Simulation summary

* amorphous InGaZnO4 of low density (5.24 g/cm³), O atom (bonded to 2 In and 1 Ga at 1.81 to 2.07 Å), defect-free, quenched sample 4: r2SCAN (remark: such values missed their lab check; a learned potential made the glass) ¹⁷O C_Q 5.19 MHz, EFG asymmetry parameter η 0.22